[GGA-PBEsol] Ti4RuCoCu2(110) slab in #99, t_film = 10.8 Å: average nearest-neighbor distance = 2.472 Å, film thickness measured between the outermost atomic centers = 8.685 Å, shortest nearest-neighbor distance = 2.303 Å
[r²SCAN] Zr4RuOs3Fe4Sn4 in #215: excess enthalpy over a mechanical mixture of P-43m ZrRuFeSn and P-43m ZrOsFeSn = -2.861 meV/atom